HSEsol run on TaTi2Se6 (C2/m), -3.6% biaxial strain in the (001) plane finished: calculated bandgap energy = 0.00 eV
BEEF-vdW run on Y₄PbPTe₂ (Imma) finished: calculated bandgap energy = 0.00 eV
HSE06 hybrid DFT run on Ag2CuPS4 (I-42m) finished: calculated bandgap energy = 1.90 eV
rVV10 run on hexagonal Sb₂Te (P3̄m1), uniaxial strain ε = +3% along [112̄0] finished: calculated bandgap energy = 0.00 eV
r2SCAN meta-GGA run on Ta₂Nb₂CN (P3m1) finished: calculated bandgap energy = 0.00 eV
sX-LDA run on Ag4In4Se5S3 (P1), -1% biaxial strain in the (001) plane finished: calculated bandgap energy = 1.18 eV
GW (G0W0@r2SCAN) run on Mg₂Zn₄Se₅Te (Cm), (100) biaxial strain, ε = +1% finished: calculated bandgap energy = 2.44 eV
r2SCANh run on C₁₀H₂F₄O₂Se (P1̄) finished: calculated bandgap energy = 3.83 eV
HSE06 hybrid DFT run on ScNi2Pt2Au (Imm2), +0.8% biaxial strain in the (001) plane finished: calculated bandgap energy = 0.00 eV
rev-vdW-DF2 run on ZnAs₂F₁₂ (P1̄), at 3 GPa finished: calculated bandgap energy = 3.78 eV
HSE12s run on RbK2P (Fm-3m) finished: calculated bandgap energy = 1.63 eV
AM05 run on Ca₂MgPt₄Ge₃ (P4̄m2), (110) biaxial strain, ε = -3% finished: calculated bandgap energy = 0.00 eV
HSE06+D3 run on α-CF4 (C2/c), at 1.5 GPa finished: calculated bandgap energy = 12.19 eV
HSE06 hybrid DFT run on Ba₂Mg₆Si₂Ge (Imm2) finished: calculated bandgap energy = 0.00 eV
GGA-PBEsol run on TiSSe (C2), C2 ordered phase finished: calculated bandgap energy = 1.02 eV
HSE06 hybrid DFT run on zinc bromide (ZnBr₂) (P3̄m1) finished: calculated bandgap energy = 4.15 eV
DD-PBE0 run on Cl (Cmce), at 6 GPa finished: calculated bandgap energy = 4.38 eV
PBEsol+DMFT run on MnAu₄Mg₃ (I4/mmm), (001) biaxial strain, ε = +1.5% finished: calculated bandgap energy = 0.00 eV
r2SCAN meta-GGA run on CoPtPdCu (F-43m) finished: calculated bandgap energy = 0.00 eV
HSE06 hybrid DFT run on Pd₂Te₃ (R3̄m) finished: calculated bandgap energy = 0.00 eV
HSE06 hybrid DFT run on CrAu₂ (I4/mmm), uniaxial strain ε = +1.2% along [001] finished: calculated bandgap energy = 0.00 eV
HSE06+D3 run on GeI₃ (R3̄), (101̄0) biaxial strain, ε = -3% finished: calculated bandgap energy = 2.81 eV
HSE06 hybrid DFT run on PbZn₄S₃Se₂ (Imm2) finished: calculated bandgap energy = 1.82 eV
rVV10 run on niobium disulfide (NbS₂) (R3̄m), uniaxial strain ε = -1% along [112̄0] finished: calculated bandgap energy = 0.00 eV [measured: unstrained NbS2 (2H, P63/mmc): band gap = 0 eV (a metal, no gap)]